DFT results

According to r²SCAN+rVV10, the band of the antisymmetric Si-Cl stretch of Cl bonded to Si (the lower in wavenumber of 2 such; one mode per cell) at the reacting site after the step O-H* + SiCl4 → O-SiCl3* + HCl on OH-terminated amorphous SiO$_2$ (4.1 OH nm⁻²) (A$_{cell}$ = 1.5 nm²) (remark: one small patch, and a learned potential made the glass; the product may have lower forms) has an average length of the stretching bonds of 2.033 Å and a Cartesian IFC between the bonded atoms in the bond direction of 15.2 eV/Å².